Calculated properties

crystal	case	theory	remark	mean energy of the Zr d level in the conduction band (above the valence band edge) [eV]	bottom of the Zr d level in the conduction band (above the valence band edge) [eV]	top of the Zr d level in the conduction band (above the valence band edge) [eV]	filling of the Zr d level in the conduction band [%]	share on Zr of the Zr d level in the conduction band [%]
Zn₂SnO₄ (P₄₁₂₂) doped to 1.5×10²¹ cm⁻³ with Zr on the Sn sublattice (12.5% of sites)	periodic array of neutral dopants, at the undoped r2SCAN lattice, no spin-orbit coupling	LAK on r²SCAN geometries	not checked against measurements	5.29	4.85	5.72	0.0	61